DFT results

The (100) surface of AgBr6Cs2Cu (space group I4/mmm) (7.4 Å film) was studied in HISS+SOC, where its electron affinity (EA) equals 5.69 eV.

The (100) surface of Hg2S3Zn (space group Cmc21) (12.1 Å film) was studied in r2SCAN+D3(BJ), where its electron affinity (EA) equals 4.59 eV.

Within rev-vdW-DF2, the (101) surface of lithium hexafluorogermanate (space group P42/mnm) (8.1 Å film) is found to have an electron affinity (EA) of 2.80 eV.

Within r2SCAN+rVV10, the (010) surface of GeIrTi (space group Pnma) (7.9 Å film) is found to have an electron affinity (EA) of 4.54 eV.